Calculated properties

## SiTa (I-4m2)
revTPSS results
density of electronic states g(E) within roughly 0.2 eV on either side of the Fermi level: 0.499 states/eV per atom

## Mo-Co compound Mo2Co (Fm-3m), external pressure of 6 GPa
r²SCAN+rVV10 results
density of electronic states g(E) within roughly 0.2 eV on either side of the Fermi level: 1.139 states/eV per atom
mean Fermi velocity ⟨vF⟩: 3.627 10⁵ m/s

## CsTlI3 (cesium thallium iodide) (Pm-3m)
DFT (PBE) results
density of electronic states g(E) within roughly 0.2 eV on either side of the Fermi level: 0.290 states/eV per atom
shear modulus (VRH average): 4.48 GPa
Hill-averaged Young's modulus: 12.08 GPa
elastic stiffness constant C11: 19.68 GPa
elastic stiffness constant C12: 10.21 GPa
elastic stiffness constant C44: 4.31 GPa

## BaNb3O6 (barium niobium oxide) (R3m), uniaxial [0001] strain of +1%, laterally clamped
DFT (PBE) results
density of electronic states g(E) within roughly 0.2 eV on either side of the Fermi level: 0.349 states/eV per atom

## MnCoTe2 (manganese cobalt telluride) (Pmma)
DFT (PBEsol) results
density of electronic states g(E) within roughly 0.2 eV on either side of the Fermi level: 0.863 states/eV per atom
spin polarization P close to the Fermi level: -0.76 %
maximum atom-resolved spin moment: 2.626 μB

## ordered AuIn0.5Al1.5 (Fmm2)
vdW-DF results
remark: doubtful: it relaxed to a cell whose proportions differ from the given one's by over 8%
density of electronic states g(E) within roughly 0.2 eV on either side of the Fermi level: 0.357 states/eV per atom

## Ir-Sn compound IrSn2 (Fm-3m)
DFT (PBE) results
density of electronic states g(E) within roughly 0.2 eV on either side of the Fermi level: 0.470 states/eV per atom
mean Fermi velocity ⟨vF⟩: 7.191 10⁵ m/s
shear modulus (VRH average): 33.60 GPa
Hill-averaged Young's modulus: 91.68 GPa
elastic stiffness constant C11: 163.6 GPa
elastic stiffness constant C12: 87.17 GPa

## α-scandium, external pressure of 3 GPa
DFT (PBEsol) results
density of electronic states g(E) within roughly 0.2 eV on either side of the Fermi level: 1.817 states/eV per atom
mean Fermi velocity ⟨vF⟩: 2.602 10⁵ m/s

## B2 nickel monoaluminide (Pm-3m), under uniaxial strain of -2.4% in the [001] direction
WC results
density of electronic states g(E) within roughly 0.2 eV on either side of the Fermi level: 0.423 states/eV per atom
mean Fermi velocity ⟨vF⟩: 7.270 10⁵ m/s

## La2RuAlO6 (lanthanum ruthenium aluminum oxide) (P4/mmm)
DFT (PBEsol) results
density of electronic states g(E) within roughly 0.2 eV on either side of the Fermi level: 0.347 states/eV per atom
spin polarization P close to the Fermi level: -7.61 %
maximum atom-resolved spin moment: 0.217 μB

## Ga2NAs (R3m)
DFT (PBE) results
density of electronic states g(E) within roughly 0.2 eV on either side of the Fermi level: 0.137 states/eV per atom

## TaNb3CrN5 (tantalum niobium chromium nitride) (R3m), external pressure of 4 GPa
DFT (PBEsol) results
density of electronic states g(E) within roughly 0.2 eV on either side of the Fermi level: 0.456 states/eV per atom
spin polarization P close to the Fermi level: 2.74 %
maximum atom-resolved spin moment: 1.729 μB

## TaSi2C3 (P3m1), (0001)-plane biaxial strain: +0.5%
DFT-LDA results
density of electronic states g(E) within roughly 0.2 eV on either side of the Fermi level: 0.406 states/eV per atom

## NbTa (Cmmm)
DFT (PBE) results
density of electronic states g(E) within roughly 0.2 eV on either side of the Fermi level: 1.382 states/eV per atom
mean Fermi velocity ⟨vF⟩: 5.433 10⁵ m/s

## tetragonal rutile vanadium(IV) oxide
r2SCAN meta-GGA results
density of electronic states g(E) within roughly 0.2 eV on either side of the Fermi level: 0.435 states/eV per atom
spin polarization P close to the Fermi level: 100 %
maximum atom-resolved spin moment: 0.879 μB

## ReNbS2Te2 (P-6m2), external pressure of 2 GPa
PBE+D3(BJ) results
density of electronic states g(E) within roughly 0.2 eV on either side of the Fermi level: 0.992 states/eV per atom

## Ag3Sb (silver antimonide) (Pmmn)
WC results
density of electronic states g(E) within roughly 0.2 eV on either side of the Fermi level: 0.253 states/eV per atom

## Ta-Mo compound TaMo2 (P-3m1)
MS2 results
density of electronic states g(E) within roughly 0.2 eV on either side of the Fermi level: 0.501 states/eV per atom
mean Fermi velocity ⟨vF⟩: 7.576 10⁵ m/s

## Ta2Nb3N5 (C2/m), at 16 GPa
optB88-vdW results
density of electronic states g(E) within roughly 0.2 eV on either side of the Fermi level: 0.353 states/eV per atom

## AuGa8Sb (gold gallium antimonide) (C222)
r2SCAN meta-GGA results
density of electronic states g(E) within roughly 0.2 eV on either side of the Fermi level: 0.297 states/eV per atom

## Ge2PbC3 (P3m1), under uniaxial strain of -1.5% in the [0001] direction
DFT-LDA results
density of electronic states g(E) within roughly 0.2 eV on either side of the Fermi level: 0.044 states/eV per atom
E_strained − E_unstrained: 3.215 meV atom⁻¹
uniaxial tensile stress (negative in compression): -5.315 GPa

## Na3SbAs2Cl2 (Fmm2), external pressure of 6 GPa
DFT-LDA results
remark: doubtful
density of electronic states g(E) within roughly 0.2 eV on either side of the Fermi level: 0.326 states/eV per atom

## Ru3SiGe4 (P3m1)
PBE+SOC results
density of electronic states g(E) within roughly 0.2 eV on either side of the Fermi level: 0.729 states/eV per atom

## GaInNAs (R3m), under uniaxial strain of -1% in the [0001] direction
PW91 results
density of electronic states g(E) within roughly 0.2 eV on either side of the Fermi level: 0.099 states/eV per atom

## Mg-Bi compound Mg2Bi (P6/mmm)
DFT-LDA results
remark: doubtful
density of electronic states g(E) within roughly 0.2 eV on either side of the Fermi level: 0.551 states/eV per atom

## ordered Hf0.4Ti0.6N (C2/m), under uniaxial strain of +0.75% in the [001] direction
rSCAN results
density of electronic states g(E) within roughly 0.2 eV on either side of the Fermi level: 0.379 states/eV per atom

## ZrNb3Al2C2 (zirconium niobium aluminum carbide) (P3m1), external pressure of 1.5 GPa
DFT-LDA results
density of electronic states g(E) within roughly 0.2 eV on either side of the Fermi level: 0.395 states/eV per atom

## Pd-Ag-Cu-In compound Pd3AgCuIn (P3m1)
DFT (PBE) results
density of electronic states g(E) within roughly 0.2 eV on either side of the Fermi level: 0.359 states/eV per atom

## Co-Al compound CoAl3 (Pm-3m)
WC results
density of electronic states g(E) within roughly 0.2 eV on either side of the Fermi level: 0.371 states/eV per atom
mean Fermi velocity ⟨vF⟩: 5.552 10⁵ m/s

## LaAg2 (P6/mmm), on the lattice of LaZn2
DFT (PBEsol) results
density of electronic states g(E) within roughly 0.2 eV on either side of the Fermi level: 0.805 states/eV per atom
mean Fermi velocity ⟨vF⟩: 4.271 10⁵ m/s

## Ni-Pd compound Ni5Pd3 (I4/mmm), (001) biaxial strain, ε∥ = +1%, ε⊥ = 0
DFT (PBE) results
density of electronic states g(E) within roughly 0.2 eV on either side of the Fermi level: 1.698 states/eV per atom
spin polarization P close to the Fermi level: -81.01 %
maximum atom-resolved spin moment: 0.858 μB
E_strained − E_unstrained: 2.661 meV atom⁻¹
mean in-plane stress (negative in compression): 3.696 GPa

## Ta-Nb compound Ta5Nb (Pmmm)
optB88-vdW results
density of electronic states g(E) within roughly 0.2 eV on either side of the Fermi level: 1.131 states/eV per atom